DFT-r2SCAN predicts that Cl in an interstitial position (Cl$_{i}$) in cubic W (tungsten) (space group No. 223) (ground-state configuration, Cl adjacent to 5 W) has a Bader charge of Cl of -1.10 e and a Bader volume of Cl of 12.3 Å³.
r²SCAN on r²SCAN+rVV10 geometries predicts that a Cl atom (in Cl3Si; bonded to Si; one of 3 alike) of reacted SiCl4 (split into Cl3Si (on O) and Cl (on La)) on hydroxyl-covered hexagonal La$_{2}$O$_{3}$(0001) bearing 10.0 OH groups per square nanometer (0.83 nm⁻² coverage) (remark: one of several forms of this termination; the surface is metastable, as it has a lower form; other products may be lower; a little less sure, as it converged slowly) has a Bader charge of Cl (with the core hole, counting its charge) of 0.02 e and an adsorbate's gain of Bader electrons with the core hole (which overstates the charge transfer) of 0.14.
r²SCAN on r²SCAN+rVV10 geometries predicts that a Cl atom (bonded to 3 Ta of the surface) of the adsorbed product of the step HfCl4 → HfCl3* + Cl* on bare Ta(110) slab (0.81 nm⁻² coverage) (remark: the product may have lower forms) has a Bader charge of Cl (ground state) of -0.72 e, a Bader charge of Cl (with the core hole, counting its charge) of -0.17 e and an adsorbate's gain of Bader electrons with the core hole (which overstates the charge transfer) of 0.50.
r²SCAN on r²SCAN+rVV10 geometries predicts that a surface Cl atom (bonded to Al of the adsorbate; 1.4 Å above the adsorbate-free surface's top heavy atom) beside reacted AlMe3 (split into C2H6AlCl (with Cl from the slab, with no bond to the surface) and CH3 (on Si)) on SiO$_{2}$(101) (α-cristobalite, 4.9 Cl nm⁻²) (0.61 nm⁻² coverage) (remark: other products may be lower) has a Bader charge of Cl (ground state) of -0.83 e and a Bader charge of Cl (with the core hole, counting its charge) of 0.01 e.